First-principles data

HISS run on AlZrSe (P4/nmm) finished: computed bandgap = 0.00 eV
LDA run on CdAt3 (C2) finished: computed bandgap = 1.06 eV
LDA run on zinc-blende ZnSe (F-43m), +5.4% shear strain between [110] and [001] finished: computed bandgap = 0.87 eV [measured: unstrained ZnSe (F-43m): band gap 2.8 eV (0 K)]
HSE run on TaMoW3 (I4mm) finished: computed bandgap = 0.00 eV
LDA run on Cs₂Mg₂SbBi (P4mm) finished: computed bandgap = 0.67 eV
HISS+SOC run on LaAg5 (F-43m) finished: computed bandgap = 0.00 eV
WC run on CMo₂ (P-3m1), -1.5% equibiaxial strain in (10-10) finished: computed bandgap = 0.00 eV [measured: unstrained CMo2 (phase not stated): band gap 0 eV (a metal, no gap)]
HSE run on AuAgC₂N₂S₂ (Pmn2₁) finished: computed bandgap = 2.54 eV
r2SCAN+D3(BJ)-ATM run on TaCsOCl₄ (C2) finished: computed bandgap = 3.41 eV
evGW0@PBEsol run on SrMg2Ti2O7 (Imm2) finished: computed bandgap = 4.72 eV
HSE run on MgCaSe₂ (P4/mmm) finished: computed bandgap = 2.14 eV
PBEsol+DMFT run on Ir2CoAl3 (P4/mmm) finished: computed bandgap = 0.00 eV